According to PET-OMAD-S (machine-learned potential), a C4HfMo2Ti(010) slab in No. 12 (film 7.8 angstroms in thickness) has a surface formation energy of 3.1 J/m².
At the MACE-MPA-0 (machine-learned potential) level, an AlAs4Ga4P(100) slab in No. 44 (film 6.0 angstroms in thickness) shows a surface formation energy of 0.6 J/m².
According to MACE-MPA-0 (machine-learned potential), a Mg3O4Zn(11-20) slab in No. 156 (film 4.9 angstroms in thickness) has a surface formation energy of 1.3 J/m².
At the PET-MAD-S 1.6+D3(BJ) (machine-learned potential) level, an AlAs2Ga(010) slab in No. 8 (film 7.9 angstroms in thickness) shows a surface formation energy of 0.8 J/m².
At the SevenNet-0 (machine-learned potential) level, a w-BN(11-20) slab (film 5.1 angstroms in thickness) shows a surface formation energy of 2.1 J/m².
At the SevenNet-l3i5 (machine-learned potential) level, a MgO6Ta2(001) slab in No. 136 (film 13.8 angstroms in thickness) shows a surface formation energy of 1.9 J/m².
According to PET-OMat-S (machine-learned potential), the (111) surface of Co in Fm-3m (14.0 Å film) has a surface formation energy of 2.1 J/m². In experiments on Co (Fm-3m), the mean surface energy is 2.282 J/m² (high temperature, near melting point).
At the DFT (PBEsol) level, a CsI(110) slab in No. 225 (film 8.3 angstroms in thickness) shows a surface formation energy of 0.2 J/m².